formula & space group & theory & theoretical E$_{gap}$ [eV] \\
\hline
monoclinic Be$_{2}$HgZnSe$_{4}$ & Cm & HISS+SOC & 2.35 \\